Computed values

Compound; Symmetry; System; experiment; Functional; Remark; Result
CdKSbBrCl₅; P1, no. 1; -; -; DFT (r2SCAN); -; static dielectric constant ε0 12.2
GaInBP₃; P3m1, no. 156; biaxial ε∥ = +1%, (0001) plane; -; DFT (r2SCAN); -; theoretical minimum direct band gap 0.382 eV
Sb2Te3; P-1; -; Sb2Te3 (tetradymite, R-3m): band gap 0.3 eV (298 K); HSE06+D3(BJ); -; theoretical VBM–CBM gap 0.78 eV
Hg2IrCu3; R-3m; -; -; DFT (PBEsol); -; "density of electronic states g(E) within roughly 0.4 eV on either side of the Fermi level 0.447 states/eV per atom; largest normal-mode wavenumber at the simulation cell's Brillouin-zone center 310.5 1/cm"
Pb₅S₄Se; C2/m, no. 12; -; -; hybrid DFT (HSE06); -; theoretical minimum direct band gap 0.846 eV
Cu₂AgAsTe₄; I4̄2m, no. 121; biaxial ε∥ = +0.8%, (001) plane; -; DFT (r2SCAN); without LO-TO splitting; maximum zone-center phonon frequency (no LO-TO splitting) 195 1/cm
SnPb₄S₃Se₂; Imm2, no. 44; -; -; revPBE0; -; cell volume per atom 28.1 Å³/atom
RaNa₄P₂; R3̄m, no. 166; -; -; optB88-vdW; -; theoretical minimum direct band gap 0.750 eV
Cd₃Te₂Se; Cm, no. 8; -; -; DFT-LDA; doubtful: it includes the strain energy of another functional's geometry; E_mix (ref. CdSe and CdTe, both R3m) 12.30 meV per atom
IrLi₄O₄; C2/m, no. 12; -; -; DFT (r2SCAN); "not the ground state; doubtful"; directionally averaged hole effective mass (harmonic mean) 2.803 m₀
H; P6₃/mmc, no. 194; under 4 GPa pressure; -; PET-MAD-S 1.6+D3(BJ) (machine-learned potential); without LO-TO splitting; maximum zone-center phonon frequency (no LO-TO splitting) 4559 1/cm
VLi₂KSe₄; I4̄2m, no. 121; -; -; hybrid DFT (HSE06); -; cell volume per atom 26.0 Å³/atom